Simulation summary

- diamond cubic silicon, antimony–carbon defect pair (Sb_{Si}–C_{i}), charge +2, spin 1/2, about Cs symmetry, nucleus: Si with 4 Si at 2.29 to 2.36 Å, 3.39 Å from the atom with the most spin, mean of 2 alike: DD-PBE0 on HSE06 geometries net spin on the atom (in its Voronoi cell) 0.031 electrons
- zinc-blende Si0.5Ge0.5 (space group F-43m), carbon–vacancy defect pair (CSi–VSi), an ordered alloy, charge -1, spin 1/2, about Cs symmetry, nucleus: Ge with 3 Si at 2.42 to 2.45 Å, 3.38 Å from the atom with the most spin: PBEsol on HSE06 geometries (remark: the ground state is unsure; may be spin-contaminated) net spin on the atom (in its Voronoi cell) 0.017 electrons
- 4H-silicon carbide, boron–hydrogen defect pair (B_{C}–H_{i}), 4H polytype, charge -1, spin 1/2, on the quasi-cubic site of C, about Cs symmetry, nucleus: Si with 3 C at 1.89 to 1.91 Å and 1 B at 1.93 Å, 2.9 Å from the atom with the most spin, mean of 2 alike: r²SCAN on HSE06 geometries (remark: this charge is never the stable one) net spin on the atom (in its Voronoi cell) 0.048 electrons
- HfZrO4 (space group Pc), Si on Hf's site, polar orthorhombic phase, Hf and Zr in alternate (001) planes, charge +1, spin 1/2, about C1 symmetry, nucleus: Hf with 7 O at 2.08 to 2.22 Å, 3.49 Å from the atom with the most spin: hybrid DFT (HSE06) net spin on the atom (in its Voronoi cell) -0.002 electrons, net d spin on the atom (in its PAW sphere) -0.002 electrons
- HfSiO4 (hafnium silicate) (space group I4_1/amd), vacancy on the silicon sublattice (VSi), charge -1, spin 1/2, about C1 symmetry, nucleus: Hf with 8 O at 1.97 to 2.40 Å, 3.2 Å from the atom with the most spin: hybrid DFT (HSE06) net spin on the atom (in its Voronoi cell) -0.002 electrons, net d spin on the atom (in its PAW sphere) -0.002 electrons
- monoclinic hafnium oxide (space group P2_1/c), vacancy on the hafnium sublattice (VHf), charge -1, spin 1/2, about C1 symmetry, nucleus: Hf with 7 O at 2.05 to 2.24 Å, 5.77 Å from the atom with the most spin: r²SCAN on HSE06 geometries (remark: the state is in doubt) net spin on the atom (in its Voronoi cell) 0.000 electrons
- α-quartz SiO2 (space group P3221), C on O's site, charge +1, spin 1/2, about C1 symmetry, nucleus: Si with 3 O at 1.58 to 1.86 Å and 1 C at 1.84 Å, part of the defect, 1.84 Å from the atom with the most spin: DD-PBE0 on HSE06 geometries (remark: this charge is never the stable one) net spin on the atom (in its Voronoi cell) 0.016 electrons
- monoclinic ZrO2 (space group P21/c), interstitial H, charge 0, spin 1/2, about C1 symmetry, nucleus: Zr with 7 O at 2.05 to 2.29 Å, 3.32 Å from the atom with the most spin: DD-PBE0 on HSE06 geometries (remark: this charge is never the stable one) net spin on the atom (in its Voronoi cell) 0.053 electrons
- beta-silicon nitride, carbon–oxygen defect pair (CSi–ON), charge 0, spin 1/2, on the N site with 3 Si at a mean 1.73 Å, about Cs symmetry, nucleus: C with 3 N at 1.44 to 1.46 Å, part of the defect and with the most spin: r²SCAN on HSE06 geometries net spin on the atom (in its Voronoi cell) 0.647 electrons
- rutile tin dioxide, nitrogen replacing oxygen (NO), charge +2, spin 1/2, about C1 symmetry, nucleus: Sn with 5 O at 1.94 to 2.44 Å and 1 N at 2.06 Å, 2.06 Å from the atom with the most spin: PBEsol on HSE06 geometries (remark: this charge is never the stable one) net spin on the atom (in its Voronoi cell) -0.004 electrons
- sinoite (disilicon dinitride oxide), fluorine–vacancy defect pair (FO–VSi), charge -2, spin 1/2, about C1 symmetry, nucleus: Si with 3 N at 1.63 to 1.79 Å and 1 O at 1.66 Å, 4.46 Å from the atom with the most spin: DD-PBE0 on HSE06 geometries net spin on the atom (in its Voronoi cell) 0.004 electrons
- zinc-blende gallium arsenide (space group F-43m), vacancy on the gallium sublattice (VGa), charge 0, spin 3/2, about C3v symmetry, nucleus: As with 3 Ga at 2.46 Å, with the most spin: DD-PBE0 on HSE06 geometries net spin on the atom (in its Voronoi cell) 0.518 electrons